[r2SCAN] CsNbO8P2 (space group P21/m): formation energy = -2.60 eV/atom
[r²SCAN+rVV10] K3NaO8S2 (space group P-3m1): formation energy = -2.01 eV/atom